Formula & Case & Functional & Remark & Hf 4f7/2 CLS (reference: Hf bonded to 4 N in gas-phase TDMAHf) [eV] \\
\hline
hydroxylated monoclinic HfO$_2$(001) surface (7.6 bridging OH/nm²) & Hf atom (in C4H13HfN2O; bonded to 2 N and O, and to 3 O of the surface) of the adsorbed product of the step O-Hf(NMe2)3* + H2O → O-Hf(NMe2)2(OH)* + HNMe2 (earlier: Hf(NMe2)4 binds at O-H and loses NMe2 as HNMe2), θ = 0.95 nm⁻² & PBEsol ΔSCF on r²SCAN+rVV10 geometries & not checked against measurements; the product may have lower forms; less sure for a transition metal in a compound & 0.50 \\